Calculated properties

LaCuAuSi₂ (I4̄m2, #119)
functional: r²SCAN
width of the energy range where the principal components of Re ε differ in sign: 0.00 eV
avg. Im ε_inter for λ from 800 to 2500 nm: 22

CsInPo₂ (I4/mcm, #140)
functional: r²SCAN+rVV10
shortest In–Po distance: 2.92 angstrom
distance between nearest cesium atoms: 3.81 angstrom